Calculated properties

formula & symmetry & case & theory & remark & result \\
\hline
the reaction SiH4* + F* → SiH3* + HF* on Si/Ti-terminated Ti5Si3(0001) & - & - & RPBE//rev-vdW-DF2 & the program warned about an electronic state; a lower path, on which other bonds change too, may exist; a much lower path may exist & activation barrier with respect to the separately adsorbed reactants 2.77 eV \\
SiO$_2$(101) (α-cristobalite, 4.9 single silanols/nm²) & - & band of the O-H stretch of OH bonded to Ta (3 modes per cell) at the reacting site before the step Ta-O-H* + HfCl4 → Ta-O-HfCl3* + HCl (earlier: TaCl5 binds at O-H and loses Cl as HCl, then H2O replaces the grafted group's Cl with OH, releasing HCl (four times)), 1.6 nm² cell & rev-vdW-DF2 & - & average length of the bonds undergoing the stretching vibration 0.972 Å \\
a-InGaZnO (In:Ga:Zn = 10:1:1) & - & In atom (bonded to 5 O and 1 H; to 6 O without the defect; 2.10 Å from the defect) at an O vacancy holding two H (charge +2; as one H on metal and a hydroxyl; the missing O was bonded to 3 In and 1 Ga; nearest metals Ga at 1.8 Å, In at 2.2 Å, In at 2.5 Å, In at 2.8 Å and In at 3.6 Å) & r2SCAN meta-GGA & such values missed their lab check, which had only other elements; a learned potential made the glass; includes a lasting rearrangement of the glass & ¹¹⁵In quadrupole coupling C_Q (eQV_zz/h) -152 MHz; electric field gradient asymmetry parameter 0.76 \\
amorphous In-Ga mixed oxide with a molar In-to-Ga ratio of 1:5 & - & Ga atom (bonded to 4 O; 3.55 Å from the defect) at an O vacancy holding two H (charge +2; as one H on metal and a hydroxyl; the missing O was bonded to 1 In and 2 Ga; nearest metals Ga at 1.8 Å, Ga at 1.9 Å, In at 2.3 Å, Ga at 3.1 Å and Ga at 3.3 Å) & LAK on r2SCAN geometries & such values missed their lab check; a learned potential made the glass & C_Q (e²qQ/h) of ⁷¹Ga -25.7 MHz \\
wet-etch step in which water, helped by NH$_3$, breaks the Si-Si bond of SiF$_2$-Si on an edge of a ten-atom silicon cluster terminated by H (cluster model of the (100) Si face) & - & 3 further explicit waters, etchant at 1 mol/L, associative path & ωB97M-V/SMD//B3LYP-D4 & this method missed its lab check & ΔE$_{el}$ of INT3 relative to the separated reactants, bond broken and new group on the center -67.4 kJ/mol; ΔE$_{el}$(TS4, H transfer) vs. separated reactants -55.4 kJ/mol; relative electronic energy of the product complex (separated reactants set to zero) -154.9 kJ/mol \\
NH$_2$/H-terminated Si(100)-(2×1) (one of each per dimer, all NH$_2$ on one side of the row) & - & etch step (*Si)2(*SiH)Si(NH2) + HF(g) + HF(g) → (*Si)2(*SiH)SiF + HF(g) + NH3(g) (HF replacing NH2, with a second HF as the proton's relay), 1.18 nm² cell & HSE06-D3(BJ)//r2SCAN+rVV10 & not checked against measurements & energy of co-adsorption of both molecules prior to reaction (exothermic negative) -1.55 eV; ΣE(isolated products) − ΣE(isolated reactants) -0.74 eV; reaction energy ΔE$_r$ (free reactants to adsorbed products, desorption excluded) -1.31 eV; energy required to desorb both gaseous products 0.57 eV \\
gaseous ZnBr & - & name: zinc monobromide & binary-encounter-Bethe (BEB) theory on Hartree-Fock orbitals with an ωB97M-V threshold & this method missed its lab check & maximum total electron-impact ionization cross section 7.36 Å² \\
Cl abstraction from ZrCl$_4$* by adsorbed Al(CH$_3$CH(CH$_2$)CH$_3$)3, giving Al(CH$_3$CH(CH$_2$)CH$_3$)3Cl* and ZrCl$_3$*, on D023-structured ZrAl$_3$(110) with Al termination & - & - & harmonic transition-state theory on rev-vdW-DF2 & this method missed its lab check on barriers; a reactant or product has no intact minimum & log10(k$_{rev}$/s⁻¹) at 300 °C, per site at unit coverages 4.4 \\
gas-phase abstraction SiH(N(CH3)2)3 + Cl → SiH(N(CH2)(CH3))(N(CH3)2)2 + HCl & - & - & ωB97X-D3(BJ) & - & R_C–H (reacting bond in reactant 1) 1.10 Å; first-reactant Mayer bond order for the C–H bond that undergoes reaction 0.95; partial charge on the reacting carbon atom of the first reactant (Hirshfeld) -0.06 e \\
amorphous In-Ga oxide (In:Ga = 1:2) & - & O atom (bonded to 2 In and 1 Ga; 1.65 Å from the defect) at interstitial H (charge +1; as a hydroxyl; nearest metals Ga at 2.3 Å, Ga at 2.4 Å, In at 2.5 Å, Ga at 3.0 Å and In at 3.0 Å) & r2SCAN meta-GGA & such values missed their lab check; a learned potential made the glass & ¹⁷O quadrupole coupling C_Q (eQV_zz/h) -3.67 MHz; electric field gradient asymmetry parameter 0.65 \\
HfN (hafnium mononitride) & Fm$\bar{3}$m, #225 & Zr diffusing by the vacancy mechanism, on Hf's site, paired with a vacancy of Hf & r2SCAN meta-GGA & not checked against measurements; activation energies built on it missed their lab check & activation energy for migration in three dimensions 4.74 eV; peak energy of the highest impurity–vacancy exchange step, measured from the most strongly bound impurity–vacancy pair 4.74 eV \\
a Si dangling bond (backed by one Ge, one O and one Si) near the interface of HfO2/SiO2 on Si0.75Ge0.25(001) strained to Si & - & 0.6 Å into the Si0.75Ge0.25 from interface 1, the upper (001) face of Si0.75Ge0.25 against SiO2, total charge 0, reaction: Si-F → bare Si + F in a nearby bond & RPBE & one path at one site in one model; the bonds that change differ from those named; not checked against measurements & reaction energy 2.22 eV \\
Ge$_4$Se$_3$S & P$\bar{1}$, #2 & W interstitial ($\mathrm{W_{i}}$), an ordered alloy & DD-RSH-CAM & - & nearest-neighbour W–S distance, charge state +4 2.41 Å; nearest-neighbour W–S distance, charge state +3 2.41 Å; nearest-neighbour W–S distance, charge state +2 2.38 Å; nearest-neighbour W–S distance, charge state +1 2.40 Å; nearest-neighbour W–Ge distance, charge state 0 2.45 Å; nearest-neighbour W–Ge distance, charge state -2 2.48 Å \\
α-Al2O3 & R-3c & vacancy of O next to a vacancy of O, net spin 1 μB at charge -1 and 0 μB at charge -2 & HSE06 hybrid DFT & - & transition level ε(-1/-2) measured from the VBM 7.47 eV; transition level ε(-1/-2) measured down from the CBM 0.64 eV \\
unmodified gold (111) & - & ordered monolayer of the phosphonic acid C10H6F17O3P (R-PO(OH)2 → RPO3* + H2, R = 1H,1H,2H,2H-perfluorodecyl) & rev-vdW-DF2 & not checked against measurements; without the herringbone reconstruction; a small difference, which magnifies errors & energy change per molecule added on taking the packing density from 2.29 to 2.75 per nm² (negative if energy is released) 0.2 eV; energy change per molecule added on taking the packing density from 2.75 to 3.43 per nm² (negative if energy is released) 0.6 eV \\
wurtzite aluminum nitride & - & Au interstitial ($\mathrm{Au_{i}}$), charge +1 & r2SCAN meta-GGA & - & distance between Au and its nearest N neighbour 1.95 Å; distance between Au and its 2nd closest neighboring N atom 2.08 Å; distance between Au and its nearest Al neighbour 2.22 Å; distance between Au and its 2nd closest neighboring Al atom 2.36 Å \\
TiC & Fm-3m & Be on Ti's site & r2SCAN meta-GGA & - & Bader charge on Be 1.68 e; atomic magnetic moment of beryllium 0 μB; trace of the relaxation volume tensor 2.2 Å³; d$_{min}$(Be-C) 1.86 Å \\
Dy2O3 & Ia-3 & interstitial Au & DD-RSH-CAM & - & nearest-neighbour Au–O distance, charge state +5 1.99 Å; nearest-neighbour Au–O distance, charge state +4 2.01 Å; nearest-neighbour Au–O distance, charge state +3 2.01 Å; nearest-neighbour Au–O distance, charge state +2 2.19 Å; nearest-neighbour Au–O distance, charge state +1 1.99 Å; nearest-neighbour Au–O distance, charge state -1 2.40 Å \\
SiH$_2$CH$_3$ adsorbed on the C$_6$H$_6$-precovered, Si-terminated C54-TiSi$_2$(111) surface (1.7 C$_6$H$_6$/nm²) & - & 1.82 nm² cell & r2SCAN+rVV10//rev-vdW-DF2 & the same calculation in rev-vdW-DF2 missed its lab check on clean surfaces; the clean surface's cell may differ in width & change in adsorption energy relative to the clean surface (positive = weaker binding) -0.02 eV \\
Ru substituting for Si at the coincidence interface of tetragonal MoSi$_2$(110) with Ta-terminated WC-type TaN(0001) & - & substituting for Si 1.0 Å from the interface plane, one solute atom per 0.71 nm², matched at 4:9 surface cells, rotated by 0.1°, TaN strained by 2.8% and 2.5% & r2SCAN meta-GGA & not checked against measurements; an idealized interface, with no sites tried inside the TaN; may not be fully relaxed & ΔE$_{seg}$ from a substitutional site in bulk MoSi$_2$ (negative = attractive) -3.26 eV \\
F-covered RuAl(110) (4.0 F/nm² on the terrace) & - & etch step *RuF + *F → RuF2(g) (the Ru is an adatom, and takes F from the terrace), 1.00 nm² cell & r2SCAN+rVV10 & not checked against measurements; r2SCAN+rVV10's magnetism here may be an artefact & barrier height 1.13 eV \\
unsaturated bond on a Ge atom bonded to three O atoms, close to the interface of GeO$_2$ on Ge(111) & - & 5.9 Å into the amorphous GeO2 from interface 2 & r2SCAN meta-GGA & one site in one model; its depth differs with its charge; the same calculation in HSE06 missed its lab check & U_eff = E(q+1) + E(q−1) − 2E(q) at q = 0 0.09 eV \\
O interstitial near the amorphous HfO$_2$/amorphous SiO$_2$ interface & - & 1.3 Å into the amorphous HfO2 from interface 1, bonded to 3 Hf at charge +1, bonded to 1 Hf + 1 Si at charge -2, Fermi level at the VBM of amorphous HfO2, against O2 molecules & r2SCAN meta-GGA & one site in one model; the defect moves or rebonds away from this site; not checked against measurements & formation energy for a defect charge of 0 1.19 eV \\
the reaction TiCp2(NH)* → TiCp(NH)* + (Cp)* on N/Ti-terminated TiN(100) & - & - & r2SCAN+rVV10//rev-vdW-DF2 & the same calculation in rev-vdW-DF2 missed its lab check & transition-state energy relative to the adsorbed reactant 0.26 eV \\